Computed values

Task: estimate the LAK with a full core hole on r2SCAN geometries result for an O atom (neighbours Ga at 1.89 Å (which has 5 O), Zn at 1.90 Å (4 O), Zn at 1.91 Å (5 O); 3.95 Å from the defect) at an O vacancy (charge 0; the missing O was bonded to 1 In and 3 Zn; nearest metals Zn at 1.5 Å, In at 1.9 Å, Zn at 2.3 Å, Zn at 2.5 Å and Zn at 3.7 Å) in a-InGaZnO (In:Ga:Zn = 2:1:2) (spectrum broadened by 1 eV, photon energies calibrated using the experimental ZnO peak) (remark: not checked against measurements; a learned potential made the glass).
Answer: oxygen K-edge photoabsorption cross section at peak 1 of 5 0.90 Mb, oxygen K-edge photoabsorption cross section at peak 2 of 5 0.95 Mb, O K-edge NEXAFS cross section at the 3rd of 5 maxima 0.65 Mb, O K-edge XAS peak cross-section (peak 4 of 5) 0.56 Mb and O K-edge XAS peak cross-section (peak 5 of 5) 0.40 Mb

Q: What does DD-PBE0 on HSE06 geometries give for Y on Ge's site in rutile GeO2 in P42/mnm (charge +1, spin 1, about C2v symmetry, nucleus: Y with 8 O at 2.04 to 2.85 Å, part of the defect, 2.32 Å from the atom with the most spin)?
A: The spin density integrated over the atom's Voronoi cell is -0.009 electrons.

Task: estimate the r2SCAN on r2SCAN+rVV10 geometries result for one N2 molecule in amorphous phase of SnO2 (remark: not checked against measurements; a learned potential made the glass; for the intact gas, which may also react with the glass; in some cells a lower path may be missing, or what the saddle joins is unconfirmed, or the top is approximate, as no saddle converged).
Answer: permeation energy barrier ΔE_perm (top of the easiest pathway through the glass, with the free gas as zero), median value for 5 cells 5.19 eV and median of ETS − E_min for diffusion over 5 cells (TS: highest point of the easiest path through the glass, min: lowest-energy site) 3.13 eV

Q: What does PBE0-D3(BJ)//ωB97X-D3(BJ) give for the gas-phase ion-pair formation e⁻ + SiF3(NMe2) → SiF3⁻ + NMe2⁺ (rearranged) + e⁻ (remark: not checked against measurements)?
A: The 0 K thermochemical threshold energy is 7.91 eV.

Task: estimate the r2SCAN with HSE06 band edges result for Re on Y's site in YAG (Y3Al5O12) in Ia-3d (in the growth that favours it most, with chemical potentials relative to the elements of 0 eV for Re and -6.38 eV for Y) (remark: an unsure finite-size correction; not checked against measurements).
Answer: formation energy (charge +4, Fermi level at VBM) -4.49 eV, formation energy (charge +3, Fermi level at VBM) -4.43 eV and formation energy (charge -3, Fermi level at VBM) 20.87 eV

Q: What does PW6B95-D3(BJ)//ωB97X-D3(BJ) give for the protolytic elimination of CH4 from Ga(CH3)3 + CH3CH2OH to form Ga(CH3CH2O)(CH3)2 in the gas phase?
A: The enthalpy change from reactants to products at 298 K is -92.4 kJ mol⁻¹.

Task: estimate the optB88-vdW//rev-vdW-DF2 result for CH3NCH2* → CH3NCH* + H* on Al/Cu-terminated θ-CuAl2(101) (remark: the same calculation in rev-vdW-DF2 missed its lab check).
Answer: energy barrier for the surface reaction from the adsorbed initial state 1.15 eV and transition-state level on the energy profile, with the gas-phase reactant as zero -0.50 eV

Task: estimate the PBEsol ΔSCF on r2SCAN+rVV10 geometries result for a C atom (bonded to O and Co, and to N of the surface) of intact adsorbed CoCp(CO)2 on bare AlN(10-10) (coverage 1.08 per nm²) (remark: not checked against measurements; less sure, as electrons probably drifted into a level that the hole pulls down).
Answer: core-level C 1s binding-energy shift (relative to C bonded to O and Co in gaseous CoCp(CO)2) -0.74 eV

Task: estimate the r²SCAN result for Sc at the Σ13 (431)[-111] symmetric tilt grain boundary in bcc Mo (substituting for Mo 3.5 Å from the boundary plane, one solute atom per 1.01 nm²) (remark: this method missed its lab check).
Answer: E_seg relative to a substitutional site in bulk Mo (negative if bound) 0.15 eV

Q: What does PBEsol ΔSCF on r2SCAN+rVV10 geometries give for a C atom (bonded to H and 2 C, and to Ta of the surface; one of 2 alike) of intact adsorbed thiophene on TaN(100) (cubic, clean, distorted) (surface coverage 0.65 nm⁻²) (remark: its lab check passed, but had no case like this; the thin slab distorts; the surface is metastable, as it has a lower form; the slab is probably too thin, so it may be 0.4 eV off)?
A: The BE(C 1s) relative to the Fermi edge with single-line experimental calibration is 284.82 eV.

Task: estimate the r²SCAN result for a Sr–Hf defect pair (Sr_La–Hf_La) in hexagonal lanthanum oxide (charge 0, on the O site with 4 La at 2.37 to 2.45 Å, atom: Hf with 6 O at 2.08 to 2.20 Å, part of the defect).
Answer: QTAIM atomic charge of Hf in the ground state 2.59 e

Task: estimate the LAK on r2SCAN geometries result for MgZnO2, Pmc2₁ phase, with 6.25% of O replaced by F (2.6 × 10^21 cm^-3) (ordered alloy, periodic array of neutral dopants, site beside 2 Mg and 2 Zn, at the undoped r2SCAN lattice, site symmetry m, no spin-orbit coupling) (remark: the same calculation in HSE06 missed its lab check; another form is close in energy, and other methods may prefer it).
Answer: absorption-edge blueshift of the pristine host in the rigid-band approximation (RBA) at equivalent electron doping 1.577 eV, electron effective mass from the plasma frequency (undoped host, rigid bands, same n) 0.596 m_0 and rigid-band unscreened plasma energy of the pristine host at equal electron density 2.47 eV

Task: estimate the binary-encounter-Bethe (BEB) theory on G0W0 levels//ωB97X-D3(BJ) result for gaseous Te(SiH3) (name: (silyl)tellurium) (remark: not checked against measurements).
Answer: electron-impact total ionization cross section (TICS) at 10 eV 0.485 Å², electron-impact total ionization cross section (TICS) at 12 eV 1.54 Å², electron-impact total ionization cross section (TICS) at 15 eV 3.43 Å², electron-impact total ionization cross section (TICS) at 20 eV 6.10 Å², electron-impact total ionization cross section (TICS) at 30 eV 9.21 Å² and electron-impact total ionization cross section (TICS) at 50 eV 10.6 Å²

Q: What does r2SCAN on HSE06 geometries give for a Li–Lu defect pair (Li_i–Lu_Hf) in baddeleyite-type hafnium oxide (charge +1, spin 1/2, about C1 symmetry, nucleus: Lu with 7 O at 2.18 to 2.31 Å and 1 Li at 2.60 Å, part of the defect, 2.31 Å from the atom with the most spin)?
A: The spin density integrated over the atom's Voronoi cell is 0.009 electrons.

Task: estimate the r2SCAN+rVV10 result for an isolated slab with 6 metal-atom layers built from bulk P21/c Hf0.5Zr0.5O2 in the (-111) orientation (alternate Hf and Zr planes, 2×1 cell, no passivation, 2 Y for Hf and 1 V_O per 88 Å² of cell area, dopants in the innermost layers) (remark: not checked against measurements).
Answer: mean doping-induced bond-vector change in cation layer 1 from the surface, averaged over both faces 0.03 Å, mean doping-induced bond-vector change in cation layer 2 from the surface, averaged over both faces 0.05 Å and mean doping-induced bond-vector change in cation layer 3 from the surface, averaged over both faces 0.15 Å

Q: What does PBEsol on HSE06 geometries give for a vacancy–Ga defect pair (V_O–Ga_Hf) in ordered Hf0.5Zr0.5O2 in Pc, no. 7 (polar orthorhombic phase, Hf and Zr in alternate (001) planes, charge 0, spin 1/2, on the O site with 2 Hf and 1 Zr at a mean 2.11 Å, about C1 symmetry, nucleus: Zr with 6 O at 2.01 to 2.19 Å, 3.98 Å from the atom with the most spin) (remark: this charge is never the stable one; the isotropic part lacks core polarization)?
A: The ⁹¹Zr dipolar hyperfine term T (A∥ = a_iso + 2T) is -3.36 MHz.

Q: What does ωB97M-V//r2SCAN+rVV10 give for the reaction H2S → SH* + H* (dissociative adsorption) on rutile-phase TiO2(110) without adsorbates (lateral cell area of 1.15 nm²) (remark: not checked against measurements; sensitive to the slab's thickness)?
A: The reactant adsorption energy (negative if bound) is -0.78 eV and the energy of the product relative to the separated reactants is -1.00 eV.

Q: What does RPBE on r2SCAN+rVV10 geometries give for a shorted capacitor of wurtzite Al0.67Sc0.33N (0001) between W(110) electrodes (8 cation planes thick, ordered alloy with zigzag chains of the rarer cation, bcc W strained to fit the film, abrupt single-domain model, with 1/3 N added for each outermost cation at its top interface, polarized toward the top interface) (remark: not checked against measurements)?
A: The out-of-plane E-field in the film (negative if depolarizing) is 3.5 MV/cm.

Q: What does RPBE//rev-vdW-DF2 give for the reaction Si(CH3)2* → SiCH3* + CH3* on Al/Cu-terminated η2-CuAl(001) (axes b < c < a)?
A: The energy barrier for the surface reaction from the adsorbed initial state is 0.93 eV.

Task: estimate the harmonic transition-state theory on RPBE//rev-vdW-DF2 result for the reaction WH2Cp2* + H* → WHCp2* + H2* on W(110) (remark: an adsorbate's ring lies on the surface, and has nearly left its metal; the barrier may be far too high, as the path may not begin at the reactant's lowest pose).
Answer: log10(kf/s⁻¹) at 200 °C, per site at unit coverages -6.1, log10(kf/s⁻¹) at 300 °C, per site at unit coverages -2.5, log10(kf/s⁻¹) at 400 °C, per site at unit coverages -0.1 and log10 of the site-normalized backward rate constant in s⁻¹ at unit coverages, 300 °C 3.0

Task: estimate the optB88-vdW//rev-vdW-DF2 result for H2* → 2 H* on Si-terminated tetragonal WSi2(112) with 9.6 Cl atoms per nm² preadsorbed (lateral cell area: 1.24 nm²) (remark: the same calculation in rev-vdW-DF2 missed its lab check on clean surfaces' barriers; the barrier may be far too high, as the path may not begin at the reactant's lowest pose; the saddle has no imaginary mode on a rigid slab; the surface itself rearranges; counts from the reactant's rearranged layer; the search may have missed a lower arrangement of the layer; may include a further rebuilding of the surface; DFT didn't follow the whole path).
Answer: transition-state level on the energy profile, with the gas-phase reactant as zero 0.64 eV

Q: What does HSE06 (relaxed in HSE06) give for hydrogen interstitial defect in a-In-Ge-O, In/Ge = 5/1 (structure 2, 155 atoms per cell, EF = EC, μ = ½E(H2)) (remark: a learned potential made the glass; not checked against measurements; corrected for the glass's own relaxation)?
A: The E_form (q = +1, most stable site) is -1.84 eV.

Task: estimate the RPBE//rev-vdW-DF2 result for the reaction HiPr-amd* → iPr-amd* + H* on Ni/Si-terminated NiSi(010) (axes b < a < c) (HiPr-amd: N,N'-diisopropylacetamidine, iPr-amd: N,N'-diisopropylacetamidinate) (remark: not checked against measurements; may include a sideways shift of the top layer, which this method favours).
Answer: reaction energy with each species adsorbed separately -0.47 eV

Task: estimate the PBEsol result for the band of the Si-N stretch of NH bonded to Hf and Si (one mode per cell) at the reacting site before the step N-Hf(NH2)(NEtMe)2* + NH3 → N-Hf(NH2)2(NEtMe)* + HNEtMe (earlier: Hf(NEtMe)4 binds at N-H and loses NEtMe as HNEtMe, then NH3 replaces the grafted group's NEtMe with NH2, releasing HNEtMe) on (0001) surface of β-Si3N4 bearing 6.0 NH2 and 6.0 NH per square nanometer (A_cell = 1.5 nm²) (remark: not checked against measurements; rough, from few k-points).
Answer: IR intensity per cell summed over both in-plane directions 68 km/mol